crystal, case, method, remark, mole fraction (at the temperature where the vapor pressure is 1 Torr)
gaseous AlC8H18NO in the saturated vapor over solid Al2(C6H12NO)2(Me)4 (C6H12NO has SMILES CC([O-])=NC(C)(C)C), "molecular crystal, space group C2", r²SCAN-D4//rev-vdW-DF2, "the same calculation in rev-vdW-DF2 missed its lab check on differences between like compounds; melting and decomposition are ignored; this method overstates metal-organics' vapor pressures, on average over tenfold", 0.96